Calculated properties

When BaPdZnSb2 (space group P4/nmm) is calculated with r²SCAN+rVV10 (remark: metallic, and in good metals electrons carry most of the heat), the B/G ratio is 2.24, the compressional wave velocity is 3.79 km/s, the shear sound velocity is 2.01 km/s, the average sound velocity is 2.24 km/s, the Debye characteristic temperature is 229 K and the glass limit of κ_lat is 0.51 W/m-K.

We ran r2SCAN meta-GGA on LaScHfIr2 (space group I-4m2) (remark: metallic, and in good metals electrons carry most of the heat) and found that its B/G ratio is 12.8, its compressional wave velocity is 3.49 km/s, its shear sound velocity is 0.93 km/s, its average sound velocity is 1.06 km/s, its Debye characteristic temperature is 112 K and its glass limit of κ_lat is 0.38 W/m-K.